Simulation summary

compound	symmetry	case	method	remark	result
InAuO	Cmme, orthorhombic	at 12 GPa	r2SCAN	-	longest distance from In to its first shell of neighbours 2.232 Å; change in volume -17.28 %
WGa4	Immm, orthorhombic	-	PBEsol	doubtful	lattice constant a 3.934 Å